DFT results

Q: What does r²SCAN give for a Ga atom (bonded to 5 O; 2.97 Å from the defect) at interstitial H (charge -1; as a hydroxyl; nearest metals Ga at 2.4 Å, Ga at 2.4 Å, Ga at 2.5 Å, Ga at 3.0 Å and Ga at 3.2 Å) in a-Ga₂O₃ (remark: such values missed their lab check; a learned potential made the glass; metals trap two of the electrons)?
A: The ⁷¹Ga quadrupole coupling constant (C_Q) is 23.5 MHz and the quadrupole asymmetry parameter η is 0.50.

Q: What does PBEsol ΔSCF on r2SCAN+rVV10 geometries give for a C atom (bonded to 3 H and N; C-N 1.46 Å; one of 5 alike) of intact adsorbed SiH(NMe2)3 on bare (001) surface of C54-TiSi₂ (0.64 nm⁻² coverage) (remark: not checked against measurements; the thin slab distorts; the surface is metastable, as it has a lower form; the hole is probably overscreened in this small cell)?
A: The ΔBE(C 1s) vs. C bonded to 3 H and N in SiH(NMe2)3(g) (adsorbate-free surface work function added) is -0.93 eV.

Q: What does r2SCAN molecular dynamics give for one impact of a neutral 25 eV Ar atom on α-quartz SiO₂(0001) with 9.7 geminal silanols per nm² (incident along the normal, aimed at a point 0.1 Å from the highest Si atom, on a line that passes 1.36 Å from O at the top and 1.42 Å from O 0.2 Å below the top, slab at 0 K, depths below the host's highest atom, negative above it) (remark: the total energy wasn't well conserved; one trajectory, not a mean)?
A: The projectile's kinetic energy 1.2 fs into the simulation is 25.01 eV, the projectile's kinetic energy 7.1 fs into the simulation is 24.78 eV, the projectile's kinetic energy 13 fs into the simulation is 23.11 eV, the projectile's kinetic energy 20.4 fs into the simulation is 14.99 eV, the projectile's kinetic energy 27.6 fs into the simulation is 4.91 eV and the projectile's kinetic energy 32.1 fs into the simulation is 1.44 eV.

Q: What does r2SCAN+rVV10//rev-vdW-DF2 give for the reaction Ir(CH2CHCH2)(CO)3(g) + 3/4 N2H4(g) → Ir(s) + 3/2 C2H4(g) + 3 CO(g) + H2(g) + 3/4 N2(g) (remark: this method missed its lab check, putting depositions too far uphill)?
A: The ZPE-uncorrected reaction energy (electronic energies only) is 2.20 eV, the ΔrG at 200 °C, pi = 1 bar for every gas is -1.28 eV, the ΔrG at 300 °C, pi = 1 bar for every gas is -1.90 eV and the ΔrG at 400 °C, pi = 1 bar for every gas is -2.51 eV.